Calculated properties

Q: What does BEEF-vdW give for NpRh2Ge2 [I4/mmm, No. 139] (+3% uniaxial strain along [001]) (remark: doubtful: the cell isn't fully relaxed)?
A: The net magnetic moment μ is 0.90 μB per atom.